Simulation summary

WCuAl<sub>10</sub> [R-3]
functional: PET-OMat-S (machine-learned potential)
elastic constant C<sub>44</sub>: 20.28 GPa
ν<sub>H</sub>: 0.365
polycrystalline longitudinal sound velocity: 5.621 km s⁻¹
polycrystalline shear wave velocity: 2.593 km s⁻¹
elastic-constant Debye temperature T<sub>D</sub>: 347.3 K

Ge5SiN8 [I-4]
functional: HSE06@PBE
calculated E<sub>g</sub>^dir: 3.641 eV

Sc2GaAlO6 [P-6m2], at 8 GPa
functional: PET-OMAD-S (machine-learned potential)
atomic volume: 10.3 Å3/atom

In4S3Te3 [Cm], -1% biaxial strain in the (100) plane
functional: MACE-MPA-0+D3(BJ) (machine-learned potential)
energy difference ΔE with respect to the unstrained lattice: 1.412 meV per atom
average in-plane stress (σ<sub>xx</sub> + σ<sub>yy</sub>)/2 (tensile > 0): -0.865 GPa

Ba<sub>2</sub>TiVS<sub>6</sub> [P-3m1]
functional: CHGNet 0.3.0 (machine-learned potential)
atomic volume: 22.8 Å3/atom

low quartz (SiO<sub>2</sub>), biaxially strained by -1% in the (0001) plane
functional: HSE
calculated band-gap energy: 7.73 eV
expt.: unstrained SiO2 (quartz, P3121): band gap = 9.0 eV (approximate)

Ti<sub>5</sub>Nb<sub>2</sub>NiSi<sub>8</sub> [Pm], biaxially strained by +2% in the (001) plane
functional: PET-OMat-S (machine-learned potential)
energy difference ΔE with respect to the unstrained lattice: 8.733 meV per atom
average in-plane stress (σ<sub>xx</sub> + σ<sub>yy</sub>)/2 (tensile > 0): 4.502 GPa

TiSi<sub>5</sub>C<sub>6</sub> [P3m1], uniaxial strain ∥ [11-20]: -0.5%
functional: GGA-PBEsol
energy difference ΔE with respect to the unstrained lattice: 0.374 meV per atom
uniaxial stress (tension positive): -2.020 GPa